| formula | space group | system | functional | density of electronic states g(E) within roughly 0.4 eV on either side of the Fermi level [states/eV per atom] |
|---|---|---|---|---|
| RhIrO4 | Cmmm | neutral O vacancy (next to 2 Ir and 1 Rh), 24-atom cell | LDA | 0.459 |
| Th2Sn3Bi3 | R-3m, no. 166 | Sb_Sn center, 1 in 12 | r²SCAN | 0.556 |
| TaNbC2 | C2/m, no. 12 | Mo_Nb center, 12.5% Mo | WC | 0.336 |
| SrAg2AlSb | I4mm, no. 107 | Na_Sr center, 1 in 5 | LDA | 0.300 |
| MoReS2Te2 | Imm2, no. 44 | - | RPBE | 0.399 |
| CrWCN | Pmm2, no. 25 | - | r²SCAN | 0.369 |
| C15 HfW2 | Fd-3m | Sc substituting for Hf, 1 in 8 | PBEsol | 0.497 |
| permingeatite (Cu3SbSe4) | - | Pd_Cu center (site 1 of 2), 1 in 12 | PBE | 0.517 |
| ScCu2N2I | P-6m2, no. 187 | - | LDA | 0.742 |
| Ge2Si3C3Sn2 | P3m1, no. 156 | P_Sn center (3-fold site), 1 in 6 | PBE | 0.194 |
| CdSiCTe | R3m, no. 160 | Al_Cd center, 1 in 7 | LDA | 0.185 |
| K2RuMoO6 | P4/mmm, no. 123 | - | PBEsol | 0.335 |